Computed values

Compound, Space group, Functional, Result
AgNiF₂, #166, r2SCAN+U+rVV10, average Bader charge of Ag 0.04 e; average Bader charge of Ni 1.45 e; average Bader charge of F -0.75 e
Ca₃Mg₇Ir₄, #12, r2SCAN meta-GGA, average Bader charge of Ca 1.35 e; average Bader charge of Mg 1.39 e; average Bader charge of Ir -3.45 e
TiP₂S₆, #43, r2SCAN+rVV10, average Bader charge of Ti 1.88 e; average Bader charge of P 1.36 e; average Bader charge of S -0.77 e
CsAgBi₂O₄, #12, r2SCAN+rVV10, average Bader charge of Cs 0.83 e; average Bader charge of Ag 0.43 e; average Bader charge of Bi 1.80 e; average Bader charge of O -1.22 e